Calculated properties

compound  space group  method  highest polar LO phonon frequency [cm^-1]
NaNbS6  Cc  r²SCAN  524
V2SiO5  Fddd  PBEsol+U  1027